Simulation summary

[MACE-MPA-0+D3(BJ) (machine-learned potential)] HfGeO4 (Cmmm), (100) surface, 13.2 Å film: surface energy γ = 1.00 J/m2
[PET-OMat-S (machine-learned potential)] TiMg(110) surface (#221), slab thickness = 9.4 Å: surface energy γ = 0.94 J/m2
[DFT (PBE)] chalcopyrite CuGaTe2 (I-42d), (110) surface, 4.3 Å film: surface energy γ = 0.25 J/m2
[DFT (PBE)] MnNi2Ge2(001) surface (#63), slab thickness = 14.4 Å (remark: doubtful: it includes the strain energy of another functional's geometry): surface energy γ = 0.67 J/m2